DFT results

DFT (r2SCAN) predicts that Ca2Zn5Si3 in P4mm has a mean interband ε2 from 800 to 2500 nm of 16.

DFT (r2SCAN) predicts that Hf6NiBi2 in P-62m has a mean interband ε2 from 800 to 2500 nm of 29.

DFT (r2SCAN) gives TaNiIr2 in P4/mmm a mean interband ε2 from 800 to 2500 nm of 28.

DFT (r2SCAN) gives ZrSnTe in I4/mmm a mean interband ε2 from 800 to 2500 nm of 14.

DFT (r2SCAN) gives Ag2Au7Ge2 in Immm a mean interband ε2 from 800 to 2500 nm of 53.

DFT (r2SCAN) predicts that LaPd8Ga4 in I4/mmm has a mean interband ε2 from 800 to 2500 nm of 40.

DFT (r2SCAN) predicts that Y3Ir2Sn3 in Cmcm has a mean interband ε2 from 800 to 2500 nm of 27.

DFT (r2SCAN) predicts that TaVGe in Pnma has a mean interband ε2 from 800 to 2500 nm of 42.

DFT (r2SCAN) gives FeIr2 in P-3m1 a mean interband ε2 from 800 to 2500 nm of 72.

DFT (r2SCAN) predicts that Pt2HfIn in P63/mmc has a mean interband ε2 from 800 to 2500 nm of 16.

DFT (r2SCAN) predicts that ScZrPd14 in P4/mmm has a mean interband ε2 from 800 to 2500 nm of 43.

DFT (r2SCAN) gives Mo2B3 in Cmcm a mean interband ε2 from 800 to 2500 nm of 60.

r2SCAN+rVV10 predicts that In2Se (indium(I) selenide) in P-3m1 has a mean interband ε2 from 800 to 2500 nm of 15.

DFT (r2SCAN) gives Ba2Zn2Si3 in Cmcm a mean interband ε2 from 800 to 2500 nm of 15.

r2SCAN+rVV10 predicts that Sr4Ga2Bi5 in P2/m has a mean interband ε2 from 800 to 2500 nm of 27.

DFT (r2SCAN) gives Ce3YN4 in Cmmm a mean interband ε2 from 800 to 2500 nm of 8.7.

DFT (r2SCAN) predicts that MgTa2Ir3 in P4/mmm has a mean interband ε2 from 800 to 2500 nm of 30.

DFT (r2SCAN) gives CaTi2Pt2 in I4/mmm a mean interband ε2 from 800 to 2500 nm of 30.

DFT (r2SCAN) gives Rh2TaGa in I4/mmm a mean interband ε2 from 800 to 2500 nm of 27.

DFT (r2SCAN) gives Sc4CBi2N in P-3m1 a mean interband ε2 from 800 to 2500 nm of 31.

DFT (r2SCAN) predicts that HfNi4Ga3 in P4/mmm has a mean interband ε2 from 800 to 2500 nm of 26.

DFT (r2SCAN) gives Hf4IrBi2 in I4/mcm a mean interband ε2 from 800 to 2500 nm of 29.

DFT (r2SCAN) predicts that LaCoN in P42/mmc has a mean interband ε2 from 800 to 2500 nm of 24.

DFT (r2SCAN) gives LaInAl in P-6m2 a mean interband ε2 from 800 to 2500 nm of 16.

DFT (r2SCAN) gives Sc2IrPt3Sn4 in P-4m2 a mean interband ε2 from 800 to 2500 nm of 27.

DFT (r2SCAN) gives Nb2PdPt3 in Pmm2 a mean interband ε2 from 800 to 2500 nm of 24.

r2SCAN+rVV10 gives Ba8Cu3In4N5 in Immm a mean interband ε2 from 800 to 2500 nm of 7.6.

DFT (r2SCAN) predicts that V2MoFe in P4/mmm has a mean interband ε2 from 800 to 2500 nm of 38.

DFT (r2SCAN) gives LaZrSn in P4/nmm a mean interband ε2 from 800 to 2500 nm of 18.

DFT (r2SCAN) predicts that Ru2HfSi in Cmcm has a mean interband ε2 from 800 to 2500 nm of 20.

DFT (r2SCAN) gives CrFe2Zn in Cmmm a mean interband ε2 from 800 to 2500 nm of 44.

DFT (r2SCAN) gives NbFe3B2 in Cmmm a mean interband ε2 from 800 to 2500 nm of 45.